Calculated properties

PBEsol gives Cs2LuScSe4 (R-3m) a mean electron mass of 0.53 electron masses.